First-principles data

[r2SCAN+rVV10] short-circuited capacitor of tetragonal P4mm PbZr0.5Ti0.5O3(001) with TiC(001) electrodes, 17 cation planes thick, ending in PbO, ordered alloy, rock-salt TiC strained to fit the film, abrupt single-domain model, planes counted from the interface that the polarization points away from (remark: not checked against measurements; the electrode is strained by up to 7.7%): average Bader charge of the cations in cation plane 13 = 1.40 e, average Bader charge of the cations in cation plane 14 = 2.46 e, average Bader charge of the cations in cation plane 15 = 1.40 e, average Bader charge of the cations in cation plane 16 = 2.46 e, average Bader charge of the cations in cation plane 17 = 0.99 e